Calculated properties

melt-quenched amorphous InGaZnO4 (quench rate 3 K/ps), O atom (bonded to 1 Ga and 2 Zn; to 1 In, 1 Ga and 2 Zn without the defect; 3.84 Å from the defect) at interstitial H (charge -1; as a hydroxyl; nearest metals Ga at 2.3 Å, Ga at 2.5 Å, In at 2.7 Å, In at 2.9 Å and Ga at 2.9 Å)
functional: r²SCAN
remark: not checked against measurements; a learned potential made the glass; it may ionize in a larger cell; metals trap two of the electrons, and in HSE06 such forms are almost never as stable as charge +1; includes a lasting rearrangement of the glass; without the cell's charged background, about 0.2 eV higher per unit of positive charge; with the core hole its sign may differ
initial-state O 1s binding-energy shift (relative to its element's mean in the defect-free film): -0.33 eV
initial-state O 1s binding-energy shift (relative to the same atom without the defect): -0.60 eV